According to r2SCAN+rVV10, Ta6Te2Se (Pmmn) has an E_f of -0.35 eV per atom.

At the r2SCAN meta-GGA level, orthorhombic silver orthophosphate (Ag3PO4) (Pmn21) shows an E_f of -1.21 eV per atom. As measured, Ag3PO4 (P-43n) has a formation enthalpy of -1005 kJ/mol (298 K).

According to r2SCAN meta-GGA, orthorhombic tantala (Ta2O5) (Pmmn) has an E_f of -3.08 eV per atom. When Ta2O5 (β, orthorhombic) is measured, the formation enthalpy is -2045.3 kJ/mol.

At the r2SCAN+rVV10 level, monoclinic BaTaO2F3 (P21) shows an E_f of -3.70 eV per atom.

According to r2SCAN meta-GGA, LaNi2B2 (C2/c) has an E_f of -0.48 eV per atom.

At the r2SCAN+U level, monoclinic Sr2CoRhO6 (C2/m) shows an E_f of -1.95 eV per atom.

At the DFT (PBE) level, hexagonal Ba2LaAl3 (P63/mmc) shows an E_f of -0.14 eV per atom.

According to DFT (PBE), tetragonal Pt3Sb (I4/mmm) has an E_f of -0.18 eV per atom.

At the r2SCAN meta-GGA level, tetragonal Ba2TiSi2O8 (P4bm) shows an E_f of -3.29 eV per atom.

At the r2SCAN meta-GGA level, trigonal Ac2O2S (P-3m1) shows an E_f of -3.41 eV per atom.

According to r2SCAN meta-GGA, rhombohedral Li3LaCrN3 (R-3) has an E_f of -0.89 eV per atom.

According to r2SCAN+U, tetragonal ZnMn4O5 (I-4m2) has an E_f of -1.91 eV per atom.

At the r2SCAN meta-GGA level, rhombohedral Sr2FeRhO6 (R-3m) shows an E_f of -2.04 eV per atom.

At the r2SCAN+rVV10 level, triclinic KOH·4H2O (P1) shows an E_f of -1.16 eV per atom.

At the r2SCAN meta-GGA level, tetragonal MnCu2Zn (P4/mmm) shows an E_f of -0.07 eV per atom.

According to DFT (PBE), A15 Zr3Au (Pm-3n) has an E_f of -0.36 eV per atom.